Computed values

- nickel monoaluminide (NiAl) in Pm-3m, cubic, solute La atoms, chemical potentials bounded by the elemental phases or spontaneous vacancy formation, competing compounds not considered: optB86b-vdW on r²SCAN geometries (remark: the same calculation in r2SCAN missed its lab check; this route is in doubt) Q (V_Al mechanism, equilibrium, Ni-rich, from the most stable site) 1.89 eV, activation energy for Al-vacancy-mediated diffusion at equilibrium under Al-rich conditions, referenced to the most stable site 2.95 eV
- amorphous indium gallium zinc oxide with an atomic ratio of In:Ga:Zn = 5:1:6, Zn atom (bonded to 4 O; to 5 O without the defect; 2.62 Å from the defect) at interstitial H (charge -1; as H on metal; nearest metals Zn at 1.6 Å, In at 2.0 Å, Zn at 2.4 Å, Zn at 2.6 Å and Zn at 3.2 Å): LAK on r²SCAN geometries (remark: such values missed their lab check; a learned potential made the glass; usually not the lowest form at this charge; includes a lasting rearrangement of the glass) QCC C_Q for Zn-67 15.0 MHz
- gaseous Co(CF3)(CO)3, name: tricarbonyl(trifluoromethyl)cobalt: ωB97M-V//ωB97X-D3(BJ) (remark: a ground state's spin is unsure) singlet–triplet electronic energy gap (E_T − E_S) 0.04 eV
- carbon (C) in Fd-3m, cubic, Na at a substitutional site, spin state with total moment 2 μB for defect charge -1 and 1 μB for defect charge -2: HISS (remark: the spin is unsure; such values missed their lab check) luminescence band width at 0 K for capture of an electron by the defect with charge -1 0.18 eV, emission bandwidth at 0 K for hole capture by a center of charge -2 0.17 eV
- HfSiO4 in I41/amd, B on Si's site next to a vacancy of O, charge 0, spin 1/2, about Cs symmetry, nucleus: Hf with 7 O at 2.10 to 2.29 Å, 3.61 Å from the atom with the most spin: DD-PBE0 on HSE06 geometries (remark: hardly checked against measurements for such a metal; the orbital term is left out, and may be large; the isotropic part lacks core polarization) isotropic component of the ¹⁷⁷Hf hyperfine tensor 70.1 MHz, axial part (A∥ − A_iso)/2 of the ¹⁷⁷Hf hyperfine tensor 9.17 MHz
- reaction Rh(acac)(cod)* → Rh(CH3C(O)CHC(CH2)O)(cod)* + H* on Rh(111) precovered with 4.5 C2H5 per nm², 1.57 nm² cell, acac: acetylacetonate, cod: 1,5-cyclooctadiene: RPBE//rev-vdW-DF2 transition-state energy referenced to the vapor-phase reactant 3.11 eV
- C at the bcc W Σ13 (431)[-111] symmetric tilt boundary, A = 1.02 nm² per solute: r2SCAN (remark: only its sign was checked against measurements) Rice-Wang embrittlement energy per solute atom, signed negative for embrittlers and positive for cohesion enhancers, solute at its lowest-energy site on either fracture surface -0.06 eV, W_sep(segregated) − W_sep(clean), solute at the lowest-energy site on either fracture surface -0.01 J m-2
- RuAl in Pm-3m, randomly placed Zr atoms on Al sites, 2.8 per 100 lattice sites, or 6% of the Al sites, atoms at rest, averaged over directions: PBEsol + Kubo-Greenwood ρ_res 12.6 μΩ cm, residual resistivity per unit defect concentration 4.5 μΩ cm per % of sites
- A-lanthanum sesquioxide, native O interstitial complexed with a Zr substitutional on La, global-minimum configuration found for each charge state: HSE06 (remark: the supercell may bias an open shell's anisotropy; not checked against measurements) change in defect formation energy at -1.5% volumetric strain under hydrostatic deformation, charge state +2, Fermi level at the VBM 76 meV, change in defect formation energy at +1.5% volumetric strain under hydrostatic deformation, charge state +2, Fermi level at the VBM -84 meV, formation enthalpy change of the defect in charge state +2 with -2% equibiaxial strain in the (001) plane, Fermi energy at the valence-band edge 5 meV, formation enthalpy change of the defect in charge state +2 with +2% equibiaxial strain in the (001) plane, Fermi energy at the valence-band edge 134 meV, change in defect formation energy at -1% strain under uniaxial stress along [100] for charge state +2, most favorable orientation, Fermi level at the VBM 11 meV, change in defect formation energy at +1% strain under uniaxial stress along [100] for charge state +2, most favorable orientation, Fermi level at the VBM -9 meV
- gas-phase ligand exchange between In(C2H5)2(CH3) and Zn(C2H5)2 to form In(C2H5)3 and Zn(C2H5)(CH3): PBE0-D3(BJ)//ωB97X-D3(BJ) (remark: not checked against measurements) ΔH_rxn at 298 K -4.2 kJ mol⁻¹
- isolated F adatom on clean wurtzite ZnO(10-10): transition-state theory on r²SCAN+rVV10 (remark: this method missed its lab check on barriers; may depend on the cell and k-mesh) hopping rate per path in the second easiest direction at 25 °C 3.8e-17 s⁻¹, hopping rate per path in the second easiest direction at 100 °C 2.8e-11 s⁻¹, hopping rate per path in the second easiest direction at 250 °C 0.00014 s⁻¹, hopping rate per path in the second easiest direction at 400 °C 0.74 s⁻¹
- reaction Ti(C6H6)2(g) + 2 SiH2I2(g) → TiSi2(s) + C6H6(g) + 3 C2H2(g) + 2 H2(g) + 4 I(g): ωB97M(2) with measured sublimation enthalpies and rev-vdW-DF2's formation energy of the solid (remark: the same calculation in ωB97M-V missed its lab check) ΔH_r at 298 K 11.44 eV